Simulation summary

formula  space group  case  theory  remark  result
triclinic Mg23SnW7MoO48  P1  -  r2SCANh  -  formation energy -2.65 eV atom⁻¹
tetragonal Ba2AcAlO5  I4/mcm  -  HSE06  -  formation energy -2.98 eV atom⁻¹
Ag3Si4H4I3  P-1  -  r2SCAN  -  formation energy -0.11 eV atom⁻¹
tetragonal Hf2Rh2In(110)  P4/mbm  -  r2SCAN  on (110), nearest to Hf and Rh  DFT-r2SCAN energy of side-by-side CH4 dissociation products -0.88 eV
Be13C5N2  C2  -  r2SCANh  -  calculated lowest direct bandgap 2.43 eV; density ρ 2.54 g/cm^3; decomposition energy (negative if stable) 31 meV per atom
tetragonal CuGaSnS4(001)  I-4  slab: large  the study of adsorption in HSE06+D4 (starting from r2SCAN's structures)  -  CO adsorption energy (HSE06+D4) -0.69 eV
HgPdF6  R-3  -  r2SCAN+rVV10  -  G 13 GPa; elastic modulus (E) 35 GPa
tetragonal MgAg6In(201)  P4/mmm  -  the study of adsorption in BEEF-vdW (on RPBE's structures)  -  BEEF-vdW ensemble uncertainty in the H adsorption energy 0.07 eV; BEEF-vdW ensemble uncertainty in the Cl adsorption energy 0.18 eV; BEEF-vdW ensemble uncertainty in the adsorption energy difference between H and Cl 0.18 eV